First-principles data

RPBE gives Mn at the Σ5 (001) twist grain boundary in fcc Ir (1.35 solute atoms per nm²) (remark: the same calculation in r2SCAN missed its lab check; the functionals disagree on the sign) a segregation energy from its most stable site in bulk Ir (negative if bound) (most stable site) of -0.09 eV.